First-principles data

When P incorporated on the O sublattice (site 2 of 3) in Cs3HSe2O8 phase III (12.5% P-doped) is calculated with TASK, the net spin moment of the cell is 0.999 μB and the largest spin moment on one atom is 0.450 μB.
We ran SOGGA on La5Si2Sb in Fmmm and found that its density of states within about 0.4 eV of the Fermi level is 1.175 states/eV per atom.